[SevenNet-l3i5 (machine-learned potential)] Nb4Rh in I4/m, tetragonal: formation energy per atom = -0.2 eV/atom